| compound | case | theory | remark | N↑ − N↓ in the atom's Voronoi cell [electrons] |
|---|---|---|---|---|
| diamond cubic silicon | Te on a lattice site (TeSi), charge +1, spin 1/2, about Td symmetry, nucleus: Si with 4 Si at 2.35 to 2.36 Å, 3.87 Å from the atom with the most spin, mean of 12 alike | r2SCAN on HSE06 geometries | probably depends on the cell's size; sensitive to the k-mesh | 0.009 |